Computed values

1. BaAl2Te4 in I422: HSE06 with spin-orbit coupling where it matters, averaged at 300 K, over all directions mean hole mass in HSE06 0.65 mₑ
2. tin in Cmcm: r²SCAN+rVV10 bulk modulus 39 GPa; vs lab value: Sn (tetragonal, I41/amd): bulk modulus 55.4 GPa (298 K)
3. ordered Mg0.25Zn0.75O in P-43m: r²SCAN (on a learned potential's structures, which DFT didn't relax again where its forces were small, with any size correction from that potential's own relaxations) (remark: here with no correction for the supercell's size) migration barrier for interstitial Cu along the easiest path 1.48 eV
4. ZrIr in Cmcm, (111) face: DFT (r2SCAN) surface energy 1.79 J/m²
5. Li3Ti3Ta5Co8Si8 in R3m: DFT (r2SCAN) density 8.19 g/cm³, energy above competing phases 44 meV/atom, cohesive energy 5.55 eV/atom
6. Ba2(O2)3 in C2/m: DFT (r2SCAN) (remark: the magnetic order is undecided) magnetic moment 0.12 μB per atom
7. LiAlTe2 in I-42d, (110) surface, against: water: band alignment (HSE06, as a correction to r²SCAN+rVV10) margin for making hydrogen at pH 7 by HSE06 0.86 eV, margin for making oxygen at pH 7 by HSE06 0.85 eV, limiting margin for splitting neutral water by HSE06 at the most stable face 0.85 eV
8. PdSn2 in Cmce, (221) face: DFT (r2SCAN) surface energy 0.67 J/m²
9. K8Na7RuC16 in Pm: hybrid DFT (HSE06) computed band gap 2.28 eV
10. Ta4PtC3 in P63/mmc: DFT (r2SCAN) formation energy -0.69 eV per atom
11. KSc8Zr12C16S2Cl6 in C2/m: DFT (r2SCAN) magnetic moment 0.00 μB per atom
12. Ag9Au17Te in Imm2: DFT (r2SCAN) bulk modulus 127 GPa
13. Ti10O9 in C2/m: DFT (r2SCAN) (remark: the magnetic order is undecided) largest atomic moment 0.22 μB, magnetisation 0.05 T, size of the spin polarisation at Fermi level 0.00 %, lead of parallel spins over the best other order 2 meV per magnetic atom
14. LiCd2Zn2AlS6 in P21, P(S): the study of a defect (r²SCAN+rVV10, against HSE06's band edges, with one trapped carrier's self-interaction removed) defect's formation energy in mid-gap, under the growth that favours it 0.88 eV
15. full-Heusler Fe2TiGe in Fm-3m, compare: mixture: RPBE against the same mixture relaxed again energy in RPBE above the mixture of its competing phases -48 meV per atom
16. NaSr4SiS4 in Ccce: DFT (r2SCAN) volume 26.9 Å³ per atom